DFT results

[r2SCAN+rVV10] tetragonal PdTeI in P42/mmc: resistivity times mean free path along worst axis = 138 ×10⁻¹⁶ Ω m²
[r2SCAN meta-GGA] tetragonal CaPdSn3 in I4mm: resistivity times mean free path along worst axis = 27.8 ×10⁻¹⁶ Ω m²
[r2SCAN meta-GGA] Ti2FeIr2CuIn2 in P-4m2: resistivity times mean free path along worst axis = 19.3 ×10⁻¹⁶ Ω m²
[r2SCAN meta-GGA] ScZnAl2 in Ama2: resistivity times mean free path along worst axis = 17.3 ×10⁻¹⁶ Ω m²
[r2SCAN meta-GGA] rhombohedral SrCu2Si in R-3m: resistivity times mean free path along worst axis = 29.5 ×10⁻¹⁶ Ω m²
[r2SCAN meta-GGA] tetragonal La2Sc2CSb2 in I4/mmm: resistivity times mean free path along worst axis = 29.8 ×10⁻¹⁶ Ω m², spin polarisation of current = 10 %
[r2SCAN meta-GGA] hexagonal Co6NiRh in P-6m2: resistivity times mean free path along worst axis = 10.9 ×10⁻¹⁶ Ω m², spin polarisation of current = 56 %
[r2SCAN meta-GGA] hexagonal Nb3InB2 in P63/mmc: resistivity times mean free path along worst axis = 38.2 ×10⁻¹⁶ Ω m²